Simulation summary

[Cd(H2PO4)(H2O)5]⁺(aq), octahedral, singlet, ligand bound by 1 phosphoryl O, protonated at phosphoryl O ×2; ligand, in any protonation state: phosphate by B3LYP-D4/C-PCM with no outer waters => bond length from Cd to the ligand's phosphoryl O 2.276 Å, shortest cadmium–water bond length 2.335 angstrom, longest Cd–OH2 bond length 2.367 angstrom